compound; symmetry; theory; imaginary part of the interband dielectric function at 0.5 eV; imaginary part of the interband dielectric function at 0.75 eV; imaginary part of the interband dielectric function at 1 eV; imaginary part of the interband dielectric function at 1.25 eV; imaginary part of the interband dielectric function at 1.5 eV; imaginary part of the interband dielectric function at 2 eV
Hf₃Pd₁₂Bi; P4/mmm; r²SCAN; 16; 30; 25; 24; 25; 30